Simulation summary

an O vacancy with added NH near the interface of SiO2 on relaxed Si0.25Ge0.75(001), 0.0 Å into the amorphous SiO2 from interface 1 by r2SCAN meta-GGA (remark: one site in one model; shallow levels aren't counted) -> equilibrium defect charge state across the full band gap of Si0.25Ge0.75 0.00 e